Cd₂GeSiP₄ (I4̄, #82) by HSE06 -> energy of formation -0.2 eV per atom